DFT results

We ran harmonic transition-state theory on RPBE//rev-vdW-DF2 on the reaction Ti(C6H6)* → Ti(cyclo[CCHCHCHCHCH])* + H* on Al-terminated γ-TiAl(110) (remark: may include the slab's own magnetism) and found that its log10 of the rate constant of the forward reaction in s⁻¹ at 200 °C is -6.6, its log10 of the rate constant of the forward reaction in s⁻¹ at 300 °C is -3.2 and its log10 of the rate constant of the forward reaction in s⁻¹ at 400 °C is -0.9.
We ran r2SCAN+rVV10 on the reaction Zr(CH3)* + F* + CH4(g) → Zr(CH3)2* + HF(g) at a top Zr atom (originally bonded to 6 F) on amorphous ZrF4 (1.39 nm² cell) (remark: not checked against measurements; one site of one small amorphous model) and found that its ΔE of ligand uptake is 2.44 eV.
We ran scalar-relativistic Hartree-Fock on an isolated pair of neutral Be and Ar atoms (lowest electronic state found, relative to the separate atoms) (remark: not checked against measurements) and found that its pair interaction energy at an interatomic distance of 0.3 Å is 812.6 eV, its pair interaction energy at an interatomic distance of 0.35 Å is 571.2 eV, its pair interaction energy at an interatomic distance of 0.4 Å is 412.2 eV, its pair interaction energy at an interatomic distance of 0.45 Å is 305.7 eV, its pair interaction energy at an interatomic distance of 0.5 Å is 233.3 eV and its pair interaction energy at an interatomic distance of 0.6 Å is 147.2 eV.
We ran PBEsol on RP-phase Sr5Ti4O13 (stress-free, space group Ccc2, the ideal Ruddlesden-Popper cell's axes a ≤ b) (remark: not checked against measurements; functionals disagree on whether it's polar; the soft mode is very sensitive to the pseudopotentials; the cell is polar, so this may be a frozen ferroelectric's response) and found that its P_ionic from formal oxidation states is 2.7 μC/cm2.
We ran detailed balance with unit sticking on r2SCAN+rVV10//rev-vdW-DF2 on SiF3N(CH3)2 adsorbed on the (131) surface of C54-phase TiSi2 with mixed Si/Ti termination (lattice parameters a < b < c) (remark: the same calculation in rev-vdW-DF2 missed its lab check on binding energies) and found that its log10(k_d/s⁻¹) for desorption at 200 °C is 5.8, its log10(k_d/s⁻¹) for desorption at 300 °C is 7.9 and its log10(k_d/s⁻¹) for desorption at 400 °C is 9.3.
When boron nitride in F-43m (under uniaxial tension along [100], all other stress components relaxed) is calculated with r2SCAN (remark: past the first instability in r2SCAN), the energy relative to the unstrained structure at 42.5% tensile strain is 1913.6 meV per atom, the energy relative to the unstrained structure at 45% tensile strain is 2093.0 meV per atom, the energy relative to the unstrained structure at 47.5% tensile strain is 2273.4 meV per atom, the energy relative to the unstrained structure at 50% tensile strain is 2453.9 meV per atom and the energy relative to the unstrained structure at 52.5% tensile strain is 2632.9 meV per atom.
We ran r2SCAN+rVV10 on SiH3(NiPr2) adsorbate on a fluorinated m-ZrO2(-111) slab, 18.0 F atoms/nm² (not dissociated, surface concentration 0.75E14 cm-2) (remark: the surface is metastable, as it has a lower form; a bond of the surface opens) and found that its net charge of the adsorbed species by Bader partitioning is 0.17 e and its vacuum level shift ΔE_vac due to adsorption is -0.72 eV.
We ran HISS on a substitutional Sc impurity at the Si site in alpha-quartz silica (spin magnetic moments of 1 and 0 μB in charge states 0 and -1, respectively) (remark: such values missed their lab check) and found that its Franck–Condon shift d_FC in charge state 0, from the geometry of charge state -1 is 1.34 eV, its electron–phonon coupling strength (Huang–Rhys factor) in charge state 0, from the geometry of charge state -1 is 33, its energy of the effective phonon mode at charge 0, 1D configuration coordinate for the 0/-1 transition is 33 meV, its Franck–Condon shift d_FC in charge state -1, from the geometry of charge state 0 is 1.74 eV, its electron–phonon coupling strength (Huang–Rhys factor) in charge state -1, from the geometry of charge state 0 is 35 and its energy of the effective phonon mode at charge -1, 1D configuration coordinate for the 0/-1 transition is 43 meV.
We ran transition-state theory on rev-vdW-DF2//r2SCAN+rVV10 on MoOCl4 adsorbed on bare Ir(111) (1.02 nm² cell) (remark: this method missed its lab check on desorption; a lower, reacted state exists; the adsorbed molecule has a nearly broken bond) and found that its Arrhenius activation energy of molecular desorption at 250 °C is 2.68 eV, its decadic logarithm of the molecular desorption rate constant in s⁻¹ at 150 °C is -13.9, its decadic logarithm of the molecular desorption rate constant in s⁻¹ at 250 °C is -7.8, its decadic logarithm of the molecular desorption rate constant in s⁻¹ at 350 °C is -3.6 and its decadic logarithm of the molecular desorption rate constant in s⁻¹ at 450 °C is -0.7.
We ran PBE0-D3(BJ)//ωB97X-D3(BJ) on the gas-phase dissociation W(CO)4(SMe2) → W(CO)4 + Me2S (remark: not checked against measurements) and found that its bond dissociation energy (BDE) at 0 K is 1.77 eV.
When the reactant adduct in the vapor-phase ligand-exchange step VOCl3 + Al(CH3)3 → VO(CH3)Cl2 + Al(CH3)2Cl (singlet state) is calculated with PW6B95-D3(BJ)//ωB97X-D3(BJ) (remark: not checked against measurements), the ΔH_298 with respect to the isolated reactants is -44.6 kJ/mol.
We ran CCSD(T)//ωB97X-D3(BJ) on the gas-phase dissociative electron attachment e⁻ + ZrH2Cl → ZrHCl + H⁻ (remark: not checked against measurements; a structure keeps a stray imaginary mode) and found that its thermochemical threshold at 0 K is 2.45 eV.
When a substitutional Ni impurity at the Al site in wurtzite aluminum nitride in P63mc (neutral defect with 3 unpaired electrons, concentration 1 × 10²⁰ cm⁻³, directionally averaged) is calculated with r2SCAN + T-matrix and Boltzmann transport (remark: this method missed its lab check; leaves out scattering by the defect's spin or reorientation), the κ_L (300 K, defect mass perturbation only) is 220 W/(m K) and the LTC at 300 K with the defect modelled solely by changes in interatomic force constants is 279 W/(m K).
When gaseous RhOF2 (name: difluorooxorhodium) is calculated with binary-encounter-Bethe (BEB) theory on Hartree-Fock orbitals with an ωB97M-V threshold (remark: not checked against measurements; Hartree-Fock's electronic state may differ from DFT's), the maximum total EI cross section is 7.08 Å² and the electron energy E_max at peak ionization cross section is 114 eV.
When gaseous Si(CH3)3(N(C(CH3)(NCH(CH3)2))(CH(CH3)2)) is calculated with PBE0-D3(BJ), the molecular dipole moment is 2.30 D, the HOMO energy is -6.06 eV, the calculated ΔE_HOMO-LUMO is 5.75 eV, the zero-point energy (ZPE) is 937.0 kJ/mol and the S_m° (T = 298 K) is 592 J/(mol K).
We ran ωB97X-D3(BJ) on gaseous Ru(allyl)Br(CO)3⁺ (doublet, cation of: (allyl)bromotricarbonylruthenium) and found that its Hirshfeld spin population on the allyl ligand is 0.11, its spin population (Hirshfeld) of the bromine atom is 0.36, its Hirshfeld spin population per carbonyl ligand (minimum value) is 0.00 and its highest Hirshfeld spin density on any one CO ligand is 0.05.
We ran r2SCAN on an O atom (bonded to 4 Zn; 3.21 Å from the defect) at interstitial H (charge -1; as a hydroxyl; nearest metals Zn at 2.5 Å, Zn at 2.7 Å, Zn at 2.8 Å, Ga at 2.9 Å and Ga at 3.0 Å) in a-GaZnO (Ga:Zn = 1:2) (remark: such values missed their lab check; a learned potential made the glass; it may ionize in a larger cell; metals trap two of the electrons, and in HSE06 such forms are almost never as stable as charge +1) and found that its ¹⁷O quadrupole coupling constant (C_Q) is 2.95 MHz and its quadrupolar asymmetry is 0.36.
When the reaction C6H6N* + H2O → aniline + OH* at a full inhibitor layer of aniline (bound by aniline → C6H6N* + ½ H2; 4.5 per nm²) on bare TiN(100) (1.78 nm² cell, gas at 10 Pa) is calculated with transition-state theory on optB88-vdW//r2SCAN+rVV10 (remark: r2SCAN+rVV10 missed its lab check on layers' densities and losses), the lg(r_net / s⁻¹) per site, competing pathways excluded, T = 150 °C is -1.8, the lg(r_net / s⁻¹) per site, competing pathways excluded, T = 250 °C is 1.7, the lg(r_net / s⁻¹) per site, competing pathways excluded, T = 350 °C is 2.6 and the lg(r_net / s⁻¹) per site, competing pathways excluded, T = 450 °C is 3.2.
We ran LDA on wurtzite ZnO with Mg on 33.3% of the cation sites ((0001) film at 0% biaxial strain, one quasi-random Zn32Mg16O48 cell, single domain) (remark: the same calculation in r2SCAN+rVV10 missed its lab check) and found that its d33,f (clamped film, out-of-plane) is 7.02 pm/V.
When an interstitial Li atom in zeta-niobium pentoxide is calculated with r2SCAN with HSE06 band edges + a polaron self-interaction correction (remark: a lower state may be missing; the host's gap is unsure), the trap level E_t − E_v (+1/0) is 3.89 eV and the trap depth E_c − E_t (+1/0) is 0.17 eV.
When Mo(C6H6)(CO) adsorbed on the Mo(110) surface is calculated with optB88-vdW//rev-vdW-DF2 (remark: the same calculation in rev-vdW-DF2 missed its lab check; close to its periodic image, so may depend on the cell's size), the E_f (vs. Mo(s), CH4(g), H2O(g), H2(g)) is 5.17 eV.
When the reaction Si-O + CH3OH → Si-OCH3 + H-O of one molecule with one Si-O bond in organosilicate glass (SiCOH) with CH3/Si = 2/3 (Si27C18O45H54 model) (attack on the Si of an SiO4 unit at one 1.63 Å bond chosen for a low saddle point, leaving O shared by 2 Si with a bridging angle of 134°) is calculated with PBE0-D3(BJ) on r2SCAN+rVV10 geometries (remark: the same calculation in r2SCAN+rVV10 missed its lab check on reaction energies; the glass is a bond-switching model), the ΔE_rxn (vs. free molecule + empty glass, negative = favourable) is -0.44 eV.
When the reaction Cl* + H* → HCl(g) (recombinative desorption) at the two atoms of one dimer (Ge-Cl and Ge-H) on otherwise adsorbate-free Si0.5Ge0.5(001) 2×1 surface, epitaxially strained to Si (−2.0%) (A = 2.36 nm² per surface cell) is calculated with r2SCAN+rVV10 (remark: this method missed its lab check on barriers; one random arrangement of the alloy; the reference surface relaxed to a lower form), the activation energy E_a is 1.71 eV, the reverse activation energy from the adsorbed products is 0.07 eV and the energetic span of the reaction path, desorption included (largest rise from any state to a later one) is 1.87 eV.
When an O atom (bonded to 1 In, 1 Ga and 1 Zn at 1.83 to 2.04 Å) in low-density a-InGaZnO4 (ρ = 4.75 g/cm³) (undefected host, quenched structure no. 2) is calculated with r2SCAN with semicore states (remark: such values missed their lab check; a learned potential made the glass), the ¹⁷O quadrupole coupling constant (C_Q) is 5.30 MHz.
We ran r2SCAN on an O atom (bonded to 2 In and 1 Zn; 2.55 Å from the defect) at an O vacancy (charge 0; the missing O was bonded to 3 In and 1 Zn; nearest metals Zn at 1.7 Å, In at 2.1 Å, In at 2.1 Å, In at 2.6 Å and In at 3.5 Å) in amorphous In-Ga-Zn-O (In:Ga:Zn = 2:1:1) (remark: such values missed their lab check; a learned potential made the glass) and found that its ¹⁷O quadrupole coupling constant (C_Q) is 4.93 MHz and its quadrupolar asymmetry is 0.34.
When gaseous Zn(SH)2 is calculated with PBE0-D3(BJ), the Zn-S bond length (central atom to ligand) is 2.144 Å, the partial charge on the central Zn from IAO population analysis is 1.21 e and the QTAIM charge on the central Zn is 0.87 e.
When CH3C(O)NCH2 adsorbed on the Ru(0001) surface is calculated with RPBE//rev-vdW-DF2 (remark: the same calculation in rev-vdW-DF2 missed its lab check on binding energies), the adsorption Gibbs free energy ΔG_ads(T, p) at T = 200 °C and p = 10 Pa, harmonic approximation is -0.06 eV, the adsorption Gibbs free energy ΔG_ads(T, p) at T = 300 °C and p = 10 Pa, harmonic approximation is 0.25 eV and the adsorption Gibbs free energy ΔG_ads(T, p) at T = 400 °C and p = 10 Pa, harmonic approximation is 0.54 eV.
We ran PBEsol on nickel monoaluminide in Pm-3m ((110)[1-11] shear loading, all other σ_ij = 0) and found that its true shear stress at a shear strain of 1.4% is 0.71 GPa, its true shear stress at a shear strain of 3.5% is 1.73 GPa, its true shear stress at a shear strain of 7% is 3.25 GPa, its true shear stress at a shear strain of 10.5% is 4.54 GPa, its true shear stress at a shear strain of 14% is 5.68 GPa and its true shear stress at a shear strain of 17.5% is 6.62 GPa.
When a Cl–vacancy defect pair (Cl_C–V_Si) in 4H-silicon carbide (4H polytype, charge +2, spin 3/2, on the hexagonal site of Si and the quasi-cubic site of C, about Cs symmetry, nucleus: Cl with 3 Si at 2.29 to 2.34 Å, part of the defect, 3.04 Å from the atom with the most spin) is calculated with HSE06 (remark: a state with opposed spins is lower; the ground state is unsure; the isotropic part lacks core polarization; in a test radical the isotropic part was over 25% off the all-electron value), the ³⁵Cl isotropic hyperfine coupling constant is 18.4 MHz and the anisotropic ³⁵Cl hyperfine parameter b (A∥ = a + 2b) is 2.00 MHz.
We ran r2SCAN on Y5Ir3 in P63/mcm (r2SCAN structure) (remark: the structure isn't fully relaxed) and found that its ballistic-limit conductance per cross-sectional area, current crossing the (0001) plane is 0.264 ×10¹⁵ S/m², its ballistic-limit conductance per cross-sectional area, current crossing the (10-10) plane is 0.215 ×10¹⁵ S/m², its ballistic-limit conductance per cross-sectional area, current crossing the (11-20) plane is 0.215 ×10¹⁵ S/m² and its ballistic-limit conductance per cross-sectional area, current crossing the (10-11) plane is 0.248 ×10¹⁵ S/m².
We ran r2SCAN+rVV10 on the reaction SiH4(g) → SiH3* + H* (dissociative adsorption) at the two atoms of one dimer (bare Ge and bare Ge) on clean Ge0.875Sn0.125(001)-(2×1) surface, pseudomorphically strained to Ge (−1.9% strain) (A = 2.56 nm² per surface cell) (remark: not checked against measurements; one random arrangement of the alloy) and found that its adsorption energy before reaction (negative if bound) is -0.36 eV and its energy of the product relative to the separated reactants is -1.51 eV.
We ran B2GP-PLYP-D3(BJ)//ωB97X-D3(BJ) on the gas-phase ion-pair formation e⁻ + Ta(OMe)5 → Ta(OMe)4⁺ + OCH3⁻ + e⁻ (remark: not checked against measurements) and found that its thermochemical threshold at 0 K is 7.37 eV.